First-principles data

fluorine substituting for oxygen in amorphous InGaZnO4 with a low density of 5.53 g/cm³, at an O site originally bonded to Ga at 1.91 Å, Zn at 2.01 Å, Zn at 2.03 Å, Zn at 2.19 Å | HISS (remark: a learned potential made the glass; not checked against measurements; one site in one model) | Fermi level, counted upwards from the conduction band minimum, at which the ion takes two electrons and parts into a neutral O vacancy and a distant ion (charge +1): 0.21 eV